Computed values

With rMS-RPBEl, we obtain for the cobalt platinum oxide CoPtO₄ [I4₁md, no. 109] (spin-unpolarized) (remark: doubtful: it includes the strain energy of another functional's geometry) a ΔE vs. the FM-initialized calculation of 23.50 meV per Co atom. With PBEsol, we obtain for intermetallic Ta₆FeAlGa [P6̄, no. 174] (under uniaxial strain of +0.5% in the [0001] direction) a computed band gap of 0.00 eV. Calculations on CaO₃Sb [C2/m, no. 12] with PBEsol yield a compression modulus of 141 GPa. With PBEsol, we obtain for Sr2UCdO6 [Fm-3m] a computed band gap of 1.77 eV.